{"formula": "ordered Hf0.2Ti0.8N", "sg": "Immm, no. 71", "xc": "DFT (PBE)", "density of electronic states g(E) within roughly 0.2 eV on either side of the Fermi level [states/eV per atom]": 0.419}
{"formula": "Al3 Ir1(11-20) slab", "sg": "P6_3/mmc, no. 194", "case": "6.4 Å film", "xc": "DFT-LDA", "density of electronic states g(E) within roughly 0.2 eV on either side of the Fermi level [states/eV per atom]": 0.336}
{"formula": "Al3 Cu1(111) slab", "sg": "Pm-3m, no. 221", "case": "6.7 Å film", "xc": "DFT (PBEsol)", "remark": "doubtful", "density of electronic states g(E) within roughly 0.2 eV on either side of the Fermi level [states/eV per atom]": 0.407}
{"formula": "C2 N1 Ta6", "sg": "P312, no. 149", "xc": "DFT (r2SCAN)", "density of electronic states g(E) within roughly 0.2 eV on either side of the Fermi level [states/eV per atom]": 0.295}
{"formula": "Al1 As1 Ge1 Se1(110) slab", "sg": "P4/mmm, no. 123", "case": "5.5 Å film", "xc": "optB88-vdW", "density of electronic states g(E) within roughly 0.2 eV on either side of the Fermi level [states/eV per atom]": 0.218}
{"formula": "B1 Ni2(101) slab", "sg": "I4/mcm, no. 140", "case": "6.4 Å film", "xc": "DFT (PBEsol)", "density of electronic states g(E) within roughly 0.2 eV on either side of the Fermi level [states/eV per atom]": 0.650}
{"formula": "Co1 Cu1 Sn2(10-10) slab", "sg": "P-3m1, no. 164", "case": "3.4 Å film", "xc": "DFT (PBEsol)", "remark": "doubtful", "density of electronic states g(E) within roughly 0.2 eV on either side of the Fermi level [states/eV per atom]": 1.107}
{"formula": "BaSi", "sg": "Cmcm", "xc": "DFT (r2SCAN)", "density of electronic states g(E) within roughly 0.2 eV on either side of the Fermi level [states/eV per atom]": 0.248}
{"formula": "FeSi-type AuBe(001) slab", "case": "7.0 Å film", "xc": "DFT (PBEsol)", "density of electronic states g(E) within roughly 0.2 eV on either side of the Fermi level [states/eV per atom]": 0.309}
{"formula": "Al2 Cu1 Ir1(10-10) slab", "sg": "P6_3mc, no. 186", "case": "7.2 Å film", "xc": "DFT (PBEsol)", "density of electronic states g(E) within roughly 0.2 eV on either side of the Fermi level [states/eV per atom]": 0.497}
{"formula": "RhO2", "sg": "P42/mnm", "xc": "DFT (PBEsol)", "density of electronic states g(E) within roughly 0.2 eV on either side of the Fermi level [states/eV per atom]": 0.611}
{"formula": "P1 Sn1 Sr1", "case": "(001)-oriented film, about 9 Å thick (on the ordered crystal's own axes), with Si for the outermost Sn", "xc": "DFT (PBEsol)", "density of electronic states g(E) within roughly 0.2 eV on either side of the Fermi level [states/eV per atom]": 0.537}
{"formula": "rutile VO2", "sg": "P42/mnm", "case": "(100) surface, 4.5 Å film", "xc": "DFT (PBEsol)", "density of electronic states g(E) within roughly 0.2 eV on either side of the Fermi level [states/eV per atom]": 0.396, "spin polarization near the Fermi level [%]": 97.70, "maximum atom-resolved spin moment [μB]": 0.764}
{"formula": "fluorite-type TiH2", "xc": "DFT (PBEsol)", "density of electronic states g(E) within roughly 0.2 eV on either side of the Fermi level [states/eV per atom]": 0.580, "Fermi velocity averaged over the Fermi surface [10⁵ m/s]": 1.907}
{"formula": "Ag1 Co2 Cu1(010) slab", "sg": "Cm, no. 8", "case": "3.9 Å film", "xc": "DFT (PBEsol)", "density of electronic states g(E) within roughly 0.2 eV on either side of the Fermi level [states/eV per atom]": 1.038, "spin polarization near the Fermi level [%]": -73.30, "maximum atom-resolved spin moment [μB]": 1.835}
{"formula": "Ge1 Pt3(010) slab", "sg": "C2/m, no. 12", "case": "3.9 Å film", "xc": "DFT (PBE)", "density of electronic states g(E) within roughly 0.2 eV on either side of the Fermi level [states/eV per atom]": 0.809}
{"formula": "C54 TiSi2(001) slab", "sg": "Fddd, no. 70", "case": "4.3 Å film", "xc": "DFT (PBEsol)", "density of electronic states g(E) within roughly 0.2 eV on either side of the Fermi level [states/eV per atom]": 0.788}
{"formula": "hcp Ag(11-20) slab", "case": "7.2 Å film", "xc": "DFT (PBEsol)", "density of electronic states g(E) within roughly 0.2 eV on either side of the Fermi level [states/eV per atom]": 0.286}
{"formula": "Hf1 N3 Zr2(001) slab", "sg": "Immm, no. 71", "case": "19.3 Å film", "xc": "DFT (PBEsol)", "density of electronic states g(E) within roughly 0.2 eV on either side of the Fermi level [states/eV per atom]": 0.390}
{"formula": "ordered FeS0.5Te0.5", "sg": "P2_1/m, no. 11", "case": "isolated sheet, 1 layer", "xc": "WC", "remark": "doubtful", "density of electronic states g(E) within roughly 0.2 eV on either side of the Fermi level [states/eV per atom]": 0.633, "spin polarization near the Fermi level [%]": 34.37, "maximum atom-resolved spin moment [μB]": 2.101}
{"formula": "PtPdGeSi", "sg": "P21/m", "case": "(010) surface, 5.4 Å film", "xc": "DFT (PBEsol)", "density of electronic states g(E) within roughly 0.2 eV on either side of the Fermi level [states/eV per atom]": 0.441}
{"formula": "Al4 Ti1 W1(010) slab", "sg": "Amm2, no. 38", "case": "9.6 Å film", "xc": "r2SCAN+SOC", "density of electronic states g(E) within roughly 0.2 eV on either side of the Fermi level [states/eV per atom]": 0.595}
{"formula": "Co1 Mn2 Ni1", "sg": "P4/mmm, no. 123", "xc": "DFT (PBEsol)", "density of electronic states g(E) within roughly 0.2 eV on either side of the Fermi level [states/eV per atom]": 0.860, "Fermi velocity averaged over the Fermi surface [10⁵ m/s]": 2.486, "spin polarization near the Fermi level [%]": 47.09, "maximum atom-resolved spin moment [μB]": 3.090}
{"formula": "Ti", "sg": "Fm-3m", "xc": "DFT (PBE)", "density of electronic states g(E) within roughly 0.2 eV on either side of the Fermi level [states/eV per atom]": 1.617, "Fermi velocity averaged over the Fermi surface [10⁵ m/s]": 3.598}
{"formula": "Al4 Ti1", "case": "(100)-oriented film, about 11 Å thick ({210} on the underlying cubic axes)", "xc": "DFT (PBE)", "density of electronic states g(E) within roughly 0.2 eV on either side of the Fermi level [states/eV per atom]": 0.550}
{"formula": "Ta1 W1", "case": "(100)-oriented film, about 10 Å thick", "xc": "DFT (PBEsol)", "density of electronic states g(E) within roughly 0.2 eV on either side of the Fermi level [states/eV per atom]": 1.238}
{"formula": "In2 Te3", "sg": "R-3m, no. 166", "case": "isolated sheet, 1 layer", "xc": "PBE+D3(BJ)", "density of electronic states g(E) within roughly 0.2 eV on either side of the Fermi level [states/eV per atom]": 0.387}
{"formula": "TiWC2", "sg": "R-3m", "case": "(11-20) surface, 9.1 Å film", "xc": "revPBE", "density of electronic states g(E) within roughly 0.2 eV on either side of the Fermi level [states/eV per atom]": 0.361}
{"formula": "orthorhombic PtSi(001) slab", "case": "11.9 Å film", "xc": "DFT (PBEsol)", "density of electronic states g(E) within roughly 0.2 eV on either side of the Fermi level [states/eV per atom]": 0.297}
{"formula": "Au", "case": "(111)-oriented film, about 7 Å thick, with Fe for the outermost Au", "xc": "DFT (PBE)", "density of electronic states g(E) within roughly 0.2 eV on either side of the Fermi level [states/eV per atom]": 1.446, "spin polarization near the Fermi level [%]": -76.70, "maximum atom-resolved spin moment [μB]": 2.978}
{"formula": "Au1 Co1 Pb4(100) slab", "sg": "I422, no. 97", "case": "13.8 Å film", "xc": "DFT-LDA", "density of electronic states g(E) within roughly 0.2 eV on either side of the Fermi level [states/eV per atom]": 0.681}
{"formula": "Cu", "case": "(0001)-oriented film, about 14 Å thick, with Co for the outermost Cu", "xc": "DFT (PBEsol)", "density of electronic states g(E) within roughly 0.2 eV on either side of the Fermi level [states/eV per atom]": 0.738, "spin polarization near the Fermi level [%]": -56.84, "maximum atom-resolved spin moment [μB]": 1.833}